Simulation summary

a single Ge adatom on bare α-Al2O3(0001); DFT-PBEsol (remark: the same calculation in r2SCAN+rVV10 missed its lab check on barriers); Ed (hopping, easiest direction) 0.379 eV
a single Pd adatom on Au(111); RPBE (remark: the same calculation in r2SCAN+rVV10 missed its lab check on barriers); Ed (hopping, easiest direction) 0.107 eV
one adsorbed Mn atom on an Al(110) substrate; DFT-PBEsol (remark: the same calculation in r2SCAN+rVV10 missed its lab check on barriers; the adatom is metastable, as it's lower once it enters or rearranges the surface); Ed (hopping, easiest direction) 0.550 eV; surface migration energy by the hopping mechanism, second easiest direction 1.505 eV; activation energy for adatom exchange with a surface atom 0.329 eV
a single Mn adatom on bare TiC(100); RPBE (remark: the same calculation in r2SCAN+rVV10 missed its lab check on barriers; functionals disagree on its spin); Ed (hopping, easiest direction) 0.186 eV
isolated Ir adatom on clean β-Mo2N(001); RPBE (remark: the same calculation in r2SCAN+rVV10 missed its lab check on barriers; the adatom is metastable, as it's lower once it enters or rearranges the surface); Ed (hopping, easiest direction) 1.446 eV; surface migration energy by the hopping mechanism, second easiest direction 1.451 eV
one adsorbed Mg atom on an Ir(111) substrate; DFT-PBEsol (remark: the same calculation in r2SCAN+rVV10 missed its lab check on barriers); Ed (hopping, easiest direction) 0.117 eV
a single Re adatom on Rh(100); DFT-PBEsol (remark: the same calculation in r2SCAN+rVV10 missed its lab check on barriers; the adatom is metastable, as it's lower once it enters or rearranges the surface); Ed (hopping, easiest direction) 1.629 eV; activation energy for adatom exchange with a surface atom 0.630 eV
single O adatom on uncoated ZrN(100); r2SCAN+rVV10 (remark: this method missed its lab check on barriers; the program warned about an electronic state); Ed (hopping, easiest direction) 0.322 eV
single Co adatom on Ta-substituted Cu(100) (Ta in 1/4 of the top layer); r2SCAN+rVV10 (remark: not checked against measurements; a lower route may have been missed; the adatom is metastable, as it's lower once it enters or rearranges the surface; it may sink or react before it hops; the adatom is partly embedded, or the surface buckles under it; the added element's arrangement is assumed); Ed (hopping, easiest direction) 0.621 eV
one adsorbed Ti atom on an Ag(100) substrate; DFT-PBEsol (remark: the same calculation in r2SCAN+rVV10 missed its lab check on barriers); Ed (hopping, easiest direction) 0.690 eV; activation energy for adatom exchange with a surface atom 0.528 eV
single Mn adatom on diamond(111) with one H on each top C atom; rev-vdW-DF2 (remark: the same calculation in r2SCAN+rVV10 missed its lab check on barriers); Ed (hopping, easiest direction) 0.000 eV
lone H adatom on an octahedrally coordinated (1T) SnS2 monolayer; DFT-PBEsol (remark: the same calculation in r2SCAN+rVV10 missed its lab check on barriers); Ed (hopping, easiest direction) 0.286 eV
single Co adatom on Cr-substituted Ru(0001) (Cr in 1/4 of the top layer); DFT-PBEsol (remark: not checked against measurements; the added element's arrangement is assumed); Ed (hopping, easiest direction) 0.402 eV
single Cr adatom on monolayer WS2; r2SCAN+rVV10 (remark: this method missed its lab check on barriers); Ed (hopping, easiest direction) 0.185 eV
one adsorbed Cu atom on an Mo(211) substrate; DFT-PBEsol (remark: the same calculation in r2SCAN+rVV10 missed its lab check on barriers); Ed (hopping, easiest direction) 0.324 eV; surface migration energy by the hopping mechanism, second easiest direction 1.113 eV; activation energy for adatom exchange with a surface atom 1.655 eV
single Cu adatom on Cr-substituted Ta(110) (Cr in 1/4 of the top layer); RPBE (remark: not checked against measurements; the added element's arrangement is assumed); Ed (hopping, easiest direction) 0.498 eV; activation energy for adatom exchange with a surface atom 1.465 eV